Calculated properties

[r²SCAN+U] Co2BiBP2O10 (P21/m, No. 11): vibrational free energy at 50 K = 91 meV per atom, vibrational free energy at 100 K = 90 meV per atom, vibrational free energy at 200 K = 82 meV per atom, vibrational free energy at 298 K = 69 meV per atom, vibrational free energy at 600 K = -4 meV per atom, vibrational free energy at 1000 K = -151 meV per atom
[DFT (r2SCAN)] B8O (Cm): wavenumber of the highest-lying longitudinal polar phonon = 1172 cm-1